CaMg2Ga2N4 (space group Cm) was studied in HSE06, where its formation energy equals -0.69 eV per atom.
Within HSEsol, Ge5Te6 (space group C2/c) is found to have a formation energy of -0.02 eV per atom.
SrMgGe (space group Pnma) was studied in r2SCAN, where its net magnetic moment equals 0.00 μB per atom.
Be2SnSiP4 (space group I-4) was studied in Boltzmann equation in r2SCAN, where its share of the lattice thermal conductivity that is tunnelling between modes at 300 K by the Boltzmann equation in r2SCAN equals 0.19 %, its ratio of the best direction's lattice thermal conductivity to the worst's at 300 K by the Boltzmann equation in r2SCAN equals 1.25, its lattice thermal conductivity in its worst direction at 300 K by the Boltzmann equation in r2SCAN equals 36.88 W/(m K), its mean width of the phonons, as a share of their frequency, at 300 K by the Boltzmann equation in r2SCAN equals 0.32 % and its mean lattice thermal conductivity in r2SCAN at 300 K equals 43.1 W/(m K).
The (01-15) face of Pr3Rh7Pd2 (space group R-3m) was studied in r2SCAN, where its work function equals 3.65 eV.
Within r2SCAN+rVV10, RhSnTe (space group P21/c) is found to have a volume of 22.3 Å³ per atom.
Mo2TeSe3 (space group P3m1) was studied in phonons at Γ and the response to a field (r2SCAN+rVV10), where its static permittivity, as AMSET was given it equals 14.4 and its polar phonon's effective energy equals 31 meV.
Ac2MnO5 (space group Pnma) (temperature: 500) was studied in Boltzmann equation in r2SCAN, where its mean width of the phonons, as a share of their frequency, at 500 K by the Boltzmann equation in r2SCAN equals 6.07 % and its share of the lattice thermal conductivity that is tunnelling between modes at 500 K by the Boltzmann equation in r2SCAN equals 41.45 %.
Li2SrSnTe4 (space group I-42m) was studied in PBEsol, with HSE06's band energies, where its acoustic phonons' share of the electrons' resistance, to the nearest 5% equals 0.00 %, its momentum relaxation time of electrons equals 21 fs, its electron mobility from full matrix elements, along the best axis equals 110 cm²/(V s), its size of the Seebeck coefficient with 10¹⁸ electrons per cm³, by that model equals 340 μV/K, its electrons' density-of-states mass on HSE06's bands equals 0.33 mₑ and its electron mobility in the basal plane, where the crystal is tetragonal, trigonal or hexagonal equals 100 cm²/(V s).
Within anisotropic Eliashberg theory in r2SCAN, Cu3SiS4 (space group I-42m) is found to have a superconducting temperature by anisotropic Eliashberg theory in r2SCAN, with any correction for spin-orbit coupling of 0.3 K.
The (21-32) face of BaPd3Au2 (space group P6/mmm) was studied in r2SCAN, where its surface energy equals 1.19 J/m².
Within PBEsol, CoPt2Al4 (space group R-3m) is found to have a formation energy of -0.88 eV per atom.